| crystal | space group | system | theory | result |
|---|---|---|---|---|
| CaCrF₇Sr | Pnma | - | r2SCAN+U | first moment of the normalized strontium partial phonon density of states 141 cm⁻¹; first moment of the normalized calcium partial phonon density of states 227 cm⁻¹; first moment of the normalized chromium partial phonon density of states 348 cm⁻¹; first moment of the normalized fluorine partial phonon density of states 286 cm⁻¹ |
| C₂CaO₆Sn | R-3 | - | r2SCAN meta-GGA | volume per atom 13.2 Å^3/atom |
| BiScSe₃ | R3m | CB electrons | HSE06 with spin–orbit coupling | thermopower S with 1e+18 carriers/cm³ at 300 K -378 uV/K; thermopower S with 1e+19 carriers/cm³ at 300 K -186 uV/K; thermopower S with 1e+20 carriers/cm³ at 300 K -68 uV/K |
| BaO₆PdW | P312 | at 600 K | r2SCAN meta-GGA | intragrain lattice thermal conductivity along a for a grain size of 100 nm 2.0 W/m·K; intragranular κ_lat along the b axis (grain size 100 nm) 2.0 W/m·K; c-axis lattice thermal conductivity of a single 100 nm grain 1.2 W/m·K |